{"compound": "Pt₂NiMo₃", "space_group": "Pmma, #51", "method": "PBEsol, at 300 K with vibrations", "V(300 K) from PBEsol including phonons [A^3/atom]": 14.34}